Simulation summary

| formula | space group | functional | theoretical bandgap energy [eV] |
|---|---|---|---|
| MnGa2SiO6 | P-6m2 | MS2 | 0.00 |